Calculated properties

Crystal  Symmetry  Case  Functional  Remark  Result
alpha-quartz silica  P3_221  As_Si–C_O complex, lowest formation energy configuration for each q  HSE06  the supercell may bias an open shell's anisotropy; not checked against measurements  dE_f/dε for biaxial strain in the (001) plane, tension positive, q = 0 -140 meV/%; lowest slope of formation energy vs. tensile strain among defect orientations, uniaxial stress along [100], charge 0 -101 meV/%; strain derivative of the defect formation energy for uniaxial stress along [100] (tensile strain positive), charge state 0, maximum over defect orientations -1 meV/%
hexafluoroacetylacetone (enol form) adsorbed on clean GaN(10-10)  -  associative (non-dissociative) adsorption at 1.01 nm⁻²  r2SCAN+rVV10  not checked against measurements; at best metastable, as a reacted form is lower in r2SCAN+rVV10  E_ad (negative values indicate attraction to the surface) -2.80 eV
polar orthorhombic Pca2₁ HfO2 with an O vacancy at the 180° domain wall on (010)  -  with the tetragonal pattern kept and the polar layers in register, at +1% biaxial strain across the polar axis, charge +2, defect at (0.25, 0.75, 0.25) of the non-polar parent's cell, 3-fold O site, one defect per 53 Å² of wall, wall moving with oxygen staying in its cation tetrahedron  r2SCAN+rVV10  not checked against measurements; the wall slides freely from some places; uncorrected for its images' field, which can attract the wall  highest overall energy barrier for domain-wall motion past the defect in the easier direction 0.886 eV; E_a for domain-wall motion past the defect (overall, hard direction) 0.906 eV
the reaction SiH4* → SiH3* + H* on Ru(10-15) precovered with 5.9 Si per nm²  -  1.35 nm² cell  harmonic transition-state theory on optB88-vdW//rev-vdW-DF2  the same calculation in rev-vdW-DF2 missed its lab check on clean surfaces' barriers; it may split as it lands; no saddle was found on the path  log₁₀ of the forward rate constant k_f (s⁻¹) at 200 °C 12.6; log₁₀ of the forward rate constant k_f (s⁻¹) at 300 °C 12.7; log₁₀ of the forward rate constant k_f (s⁻¹) at 400 °C 12.8